transition-state theory on rev-vdW-DF2//r2SCAN+rVV10 predicts that the reaction [C3H7O]* + HfCp(NMe2)3 → NMe2* + [C3H7O]Hf(C5H5)(NMe2)2 (HfCp(NMe2)3 = (cyclopentadienyl)tris(dimethylamido)hafnium) at a full inhibitor layer of isopropanol (bound by iPrOH → C3H7O* + ½ H2; 4.0 per nm²) on W(110) (clean surface) (surface cell area 1.48 nm², p = 10 Pa) (remark: not checked against measurements; a structure isn't fully relaxed; an inhibitor lifts off the surface, over an unknown barrier; an upper limit; from a constrained structure, not a true saddle; the true top may be higher; with estimated vibrations) has a log10(k/s⁻¹) from the adsorbed state at 250 °C of -14.6.
r2SCAN+rVV10 predicts that P42/nmc tetragonal HfO₂, Co on 3.12% of cation sites, compensating O vacancies on 1.56% of O sites (fully relaxed Hf₃₁CoO₆₃ supercell, one special quasi-random structure) has an effective coordination of Co atoms of 4.2, an average bond distance of Co to its bonded neighbors of 2.044 Å, an effective coordination of Hf atoms of 6.6, an average bond distance of Hf to its bonded neighbors of 2.132 Å, an effective coordination of O atoms of 3.3 and an average bond distance of O to its bonded neighbors of 2.131 Å.
harmonic transition-state theory on rev-vdW-DF2 predicts that the step in which adsorbed CH₃ and adsorbed O react to give adsorbed CH₂ and adsorbed OH on Ru(0001) (remark: this method missed its lab check on barriers) has a lg(k_f/s⁻¹) at 200 °C, site-normalised, unit coverages of -1.6, a lg(k_f/s⁻¹) at 300 °C, site-normalised, unit coverages of 1.0, a lg(k_f/s⁻¹) at 400 °C, site-normalised, unit coverages of 2.8 and a 300 °C reverse rate constant per site at unit coverages, log10(k/s⁻¹) of 5.1.
ωB97M-V//ωB97X-D3(BJ) gives the gas-phase dissociative ionization e⁻ + SiMe3(tBu) → SiMe3 + tBu⁺ + 2 e⁻ (remark: not checked against measurements) a reaction threshold energy from thermochemistry at 0 K of 10.22 eV.
PBE0-D3(BJ) on r2SCAN+rVV10 geometries predicts that the reaction Si-N + NH3 → Si-NH2 + H-N of one molecule with one Si-N bond in a-Si₄O₅N₂ (one reaction site chosen for its low-lying saddle point, scissile bond 1.81 Å, target Si with a first shell of 2 O and 2 N, leaving N shared by 3 Si at 86° and 150° to the scissile bond) (remark: not checked against measurements; a learned potential made the glass; other bonds change too) has an energy of the molecular precursor state relative to the gas-phase molecule plus the empty glass of -0.98 eV.
B2GP-PLYP-D3(BJ)//ωB97X-D3(BJ) predicts that the gas-phase dissociation dmap → (CH3)2NCH2C(O)CH3 + H (parent molecule: 1-dimethylamino-2-propoxyl radical) (remark: not checked against measurements) has a ΔE_diss(0 K) of 0.46 eV.
scalar-relativistic PBE0 predicts that a single gas-phase pair of neutral B and Cd atoms (lowest electronic state found, relative to the separated-atom limit) (remark: not checked against measurements) has an E_int at R = 0.9 Å of 65.36 eV, an E_int at R = 1 Å of 41.64 eV, an E_int at R = 1.1 Å of 27.21 eV, an E_int at R = 1.2 Å of 18.03 eV, an E_int at R = 1.3 Å of 11.99 eV and an E_int at R = 1.4 Å of 7.925 eV.
r2SCAN+rVV10 gives SrTiO₃ crystallized in a perovskite lattice ((110) film at +1% biaxial strain, space group Cc, pseudocubic axes a ≤ b) (remark: not checked against measurements; the cell is polar, so this may be a frozen ferroelectric's response; its symmetry isn't settled; omits the quantum motion that keeps real SrTiO3 non-polar) a polarization P from ionic displacements and formal charges of 14.6 μC/cm2.
r2SCAN-D4/SMD//B3LYP-D4 gives the aqueous reaction H2O + GeH2(SiH3)2 → H2 + GeH(OH)(SiH3)2 (undissociated molecules at 1 mol/L in pure water, no explicit solvent) (remark: checked against only a few measurements) a Gibbs free energy change for the reaction at 25 °C of 6.6 kJ mol⁻¹.
rev-vdW-DF2 gives hydrogen transfer from adsorbed SiHOH to the Si-terminated (101̄1) surface of hexagonal MoSi₂ to form adsorbed SiOH (remark: this method missed its lab check; the saddle has no imaginary mode on a rigid slab) an activation energy from the adsorbed reactant of 0.26 eV.
transition-state theory on optB88-vdW//r2SCAN+rVV10 predicts that the reaction HfCp(NMe2)3 → C11H22HfN3* + H* (by C-H scission; HfCp(NMe2)3 = (cyclopentadienyl)tris(dimethylamido)hafnium) at a full inhibitor layer of butyl(dimethylamino)dimethylsilane (bound by SiMe2(nBu)(NMe2) → SiC8H20N* + ½ H2; 1.3 per nm²) on Cu(111) (clean surface) (surface cell area 1.48 nm², p = 10 Pa) (remark: not checked against measurements; with estimated vibrations) has an Arrhenius activation energy of the reaction from the adsorbed state at 250 °C of 1.18 eV, a log10(k/s⁻¹) from the adsorbed state at 250 °C of 1.4 and a decadic logarithm of the reaction probability per incident molecule at 250 °C of -7.9.
r2SCAN+rVV10 + harmonic transition-state theory on rescaled r2SCAN geometries and vibrations gives C migration by the interstitial mechanism in Pd (Fm-3m) (remark: the same calculation in r2SCAN missed its lab check on diffusivities; run without spin, though r2SCAN would give the crystal moments) a common logarithm of the diffusion constant in m² s⁻¹ at 100 °C of -23.3, a common logarithm of the diffusion constant in m² s⁻¹ at 400 °C of -15.7, a common logarithm of the diffusion constant in m² s⁻¹ at 800 °C of -12.2, a diffusion E_a (local Arrhenius slope, 400 °C) of 1.27 eV and a base-10 logarithm of the Arrhenius prefactor for diffusion in m²/s at 400 °C of -6.2.